First-principles data

* MoPtS2Se2 in P-6m2: BEEF-vdW (remark: doubtful: it relaxed to a cell whose proportions differ from the given one's by over 8%) mean atomic volume 22.2 Å³ per atom